Calculations on the gas-phase dissociative ionization e⁻ + GaMe(Me-amd) → GaMe⁺ + Me-amd + 2 e⁻ (Me-amd: N,N'-dimethylacetamidinato) with PBE0-D3(BJ)//ωB97X-D3(BJ) (remark: not checked against measurements) yield a thermodynamic threshold (T = 0 K) of 10.00 eV.